Computed values

crystal; case; method; remark; result
(-111)-oriented monoclinic HfO2 after surface hydroxylation (2.3 × 10¹⁴ terminal and 2.3 × 10¹⁴ bridging OH groups/cm²); "N atom (in C10H24N3W; bonded to C and W, and to Hf of the surface) of the adsorbed product of the step O-H* + W(NtBu)2(NMe2)2 → O-W(NtBu)2(NMe2)* + HNMe2, at a coverage of 0.76/nm²"; r2SCAN ΔSCF on r2SCAN+rVV10 geometries; "its lab check passed, but had no case like this; the product may have lower forms"; N 1s core-level binding energy (CLBE, from the surface's pre-adsorption vacuum level, aligned to one measured peak) 401.85 eV
amorphous Si3N4 surface with F and NH densities of 4.3 and 4.3 nm⁻², respectively; "N atom (bonded to 2 C and Hf; one of 3 alike) of intact adsorbed Hf(NMe2)4, at a coverage of 0.86/nm²"; PBEsol ΔSCF on r2SCAN+rVV10 geometries; "its lab check passed, but had no case like this; one small patch, and a learned potential made the glass; the surface is metastable, as it has a lower form"; "N 1s core-level binding energy (CLBE, from the surface's pre-adsorption vacuum level, aligned to one measured peak) 403.01 eV; N 1s binding energy shift relative to the substrate peak 0.07 eV"
(101) surface of α-cristobalite SiO2 with a single-silanol density of 4.9 nm⁻²; "N atom (in C6H20N4Ta; bonded to 2 H and Ta; accepting an H bond from O) of the adsorbed product of the step O-Ta(NMe2)4* + NH3 → O-Ta(NH2)(NMe2)3* + HNMe2 (earlier: Ta(NMe2)5 binds at O-H and loses NMe2 as HNMe2), at a coverage of 0.61/nm²"; PBEsol ΔSCF on r2SCAN+rVV10 geometries; "its lab check passed, but had no case like this; the product may have lower forms"; N 1s core-level binding energy (CLBE, from the surface's pre-adsorption vacuum level, aligned to one measured peak) 403.52 eV
distorted, bare (100) slab of cubic TaN; "surface N atom (bonded to H and Ta; 1.7 Å above the adsorbate-free surface's top heavy atom) beside reacted H2Se (split into HSe (on Ta) and H (on N)), at a coverage of 0.65/nm²"; RPBE ΔSCF on r2SCAN+rVV10 geometries; "its lab check passed, but had no case like this; the thin slab distorts; the surface is metastable, as it has a lower form; the slab is probably too thin, so it may be 0.4 eV off; other products may be lower"; "N 1s binding energy (referenced to the Fermi level, calibrated to one measured line) 396.90 eV; N 1s binding energy shift relative to the substrate peak -1.55 eV"
clean AlN(10-10); "N atom (in C10H24N3W; bonded to C and W) of reacted W(NtBu)2(NMe2)2 (split into C10H24N3W (on Al and N) and C2H6N (on Al)), at a coverage of 0.59/nm²"; PBEsol ΔSCF on r2SCAN+rVV10 geometries; "its lab check passed, but had no case like this; other products may be lower"; "N 1s core-level binding energy (CLBE, from the surface's pre-adsorption vacuum level, aligned to one measured peak) 403.18 eV; N 1s binding energy shift relative to the substrate peak 1.83 eV"
hydroxylated anatase TiO2(001), with 4.7 terminal OH per nm²; "N atom (in C5H9N2, which has no bond to the surface; bonded to 3 C; one of 2 alike) of reacted 1,3-dimethylimidazol-2-ylidene (turned into C5H9N2 (with H from the slab, with no bond to the surface)), coverage 0.78 per nm²"; r2SCAN ΔSCF on r2SCAN+rVV10 geometries; "the real surface's full reconstruction is left out; other products may be lower"; N 1s core-level binding energy (CLBE, from the surface's pre-adsorption vacuum level, aligned to one measured peak) 407.86 eV
hydroxylated monoclinic ZrO2(-111), with 4.5 bridging OH per nm²; N atom (bonded to 3 C, and to Zr of the surface) of intact adsorbed NMe3, coverage 0.75 per nm²; r2SCAN ΔSCF on r2SCAN+rVV10 geometries; its lab check passed, but had no case like this; N 1s core-level binding energy (CLBE, from the surface's pre-adsorption vacuum level, aligned to one measured peak) 404.49 eV
bare Ge(100) p(2×2) surface with tilted dimers; "N atom (in C6H18N3Zr; bonded to 2 C and Zr; one of 2 alike) of the adsorbed product of the step Zr(NMe2)4 → Zr(NMe2)3* + NMe2*, at a coverage of 0.78/nm²"; r2SCAN ΔSCF on r2SCAN+rVV10 geometries; "its lab check passed, but had no case like this; the product may have lower forms"; N 1s core-level binding energy (CLBE, from the surface's pre-adsorption vacuum level, aligned to one measured peak) 403.14 eV